formula	space group	system	theory	remark	result
alpha-Bi2Se3	-	B interstitial defect (B_i)	DD-RSH-CAM	a lower state may be missing; a further charge may be stable; this method missed its lab check	highest stable charge state 3 e; lowest thermodynamically stable charge state 0.00 e
zinc-blende ZnS	-	Mo replacing Zn (MoZn)	DD-RSH-CAM	-	highest stable charge state 2 e; lowest thermodynamically stable charge state -1 e
tetragonal ZnMgSe2	No. 115	Bi replacing Mg (BiMg), ordered alloy	HSE06	a charge may not be stable; a lower state may be missing; a further charge may be stable	highest stable charge state 1 e
BiSbTe3	P2/m	Ba on Sb's site, an ordered alloy	r²SCAN+rVV10 with HSE06 band edges	this method missed its lab check	highest stable charge state 0.00 e; lowest thermodynamically stable charge state -1 e
cubic Al3GaP4	No. 215	Zn replacing Al (ZnAl), ordered alloy	DD-RSH-CAM	a further charge may be stable; this method missed its lab check	highest stable charge state 0.00 e; lowest thermodynamically stable charge state -1 e
triclinic Ge4SeS3	No. 2	Au replacing Ge (AuGe), at the 2i position of the ordered alloy, a site surrounded by 2 S and 1 Se atoms at 2.48 Å on average	HSE06	a charge may not be stable	highest stable charge state 1 e
InAl3As4	P-43m	interstitial Pt, an ordered alloy	DD-RSH-CAM	a lower state may be missing; this method missed its lab check	highest stable charge state 1 e
CdTe	-	Mo interstitial defect (Mo_i)	DD-RSH-CAM	a lower state may be missing; a charge may not be stable; a further charge may be stable; this method missed its lab check	highest stable charge state 3 e